First-principles data

| Crystal | Symmetry | Case | Theory | Remark | Result |
|---|---|---|---|---|---|
| amorphous SiO₂ with a surface OH density of 4.1 nm⁻² | - | band of the Si-O stretch of OH bonded to Si (mixed with the bend of OH bonded to Si; motion of the slab's own bonds; the lower in wavenumber of 2 such; one mode per cell) at the reacting site before the step O-H* + (O)2MoCl3* → (O)3MoCl2* + HCl (earlier: MoCl5 binds at O-H and loses Cl as HCl, then the grafted group loses Cl as HCl to another O-H), 1.5 nm² cell | DFT-PBEsol | such values missed their lab check in r2SCAN+rVV10; one small patch, and a learned potential made the glass | harmonic wavenumber 872 cm-1 |
| dimerized Si(100) slab (2×1 reconstruction, one terminal H per dimer atom) | - | band of the antisymmetric Si-C stretch of CH3 bonded to Si (mixed with the rock of CH3 bonded to Si; one mode per cell) at the reacting site after the step Si-H* + SiMe3Cl → Si-SiMe3* + HCl, 1.2 nm² cell | r2SCAN+rVV10 | the product may have lower forms | harmonic wavenumber 688 cm-1; harmonic wavenumber with D in place of H 542 cm-1 |
| β-Si₃N₄(101̄0) with 4.5 NH₂/nm² and 4.5 NH/nm² | - | band of the antisymmetric N-H stretch of weakly hydrogen-bonded NH2 bonded to Si (one mode per cell) at the reacting site after the step N-H* + Hf(NMe2)4 → N-Hf(NMe2)3* + HNMe2, 1.3 nm² cell | DFT-PBEsol | such values missed their lab check in r2SCAN+rVV10; the product may have lower forms | harmonic wavenumber 3408 cm-1 |
| zinc-blende Si₀.₅Ge₀.₅ | - | B on the Si site adjacent to an interstitial O atom, an ordered alloy, charge -1, C1 but nearly Cs symmetry, local vibrational mode: the 6th highest of 6, mostly of atoms other than the defect's O and B | DFT-r2SCAN | the structure may be metastable in r2SCAN | harmonic wavenumber 424 cm-1 |
| HfO2 | Pca21 | C on O's site next to N on O's site, charge 0, at a 4-fold site of O, C1 symmetry, local vibrational mode: the only one, mainly a stretch of N-C | PBEsol at r2SCAN's lattice | its lab check passed, but had no case like this | harmonic wavenumber 1011 cm-1 |
| pristine Mo(110) | - | band of the scissor of NH2 bonded to two Mo (2 modes per cell) at the reacting site after the step N2H4 → NH2* + NH2* (N2H4 dissociates at its N-N bond), 1.1 nm² cell | DFT-PBEsol | such values missed their lab check in r2SCAN+rVV10; the product may have lower forms | harmonic wavenumber (intensity-weighted mean) 1455 cm-1 |